First-principles data

Within r²SCAN on HSE06 geometries, a manganese substitutional in Si (q = -1, S = 2, approx. Cs point group) (remark: may be spin-contaminated) is found to have a net unpaired spin on all manganese atoms combined of 4.07 electrons and a net unpaired spin on all silicon atoms combined of -0.07 electrons.
A manganese atom occupying a zinc lattice site in ZnO (q = +1, S = 2, approx. Cs point group) was studied in r²SCAN on HSE06 geometries, where its net unpaired spin on all manganese atoms combined equals 3.70 electrons, its net unpaired spin on all oxygen atoms combined equals 0.25 electrons and its net unpaired spin on all zinc atoms combined equals 0.05 electrons.
A manganese atom occupying a silicon lattice site in β-Si3N4 (charge state 0, total spin 3/2, point group approx. Cs) was studied in DD-PBE0 on HSE06 geometries, where its net unpaired spin on all manganese atoms combined equals 2.80 electrons, its net unpaired spin on all nitrogen atoms combined equals 0.11 electrons and its net unpaired spin on all silicon atoms combined equals 0.08 electrons.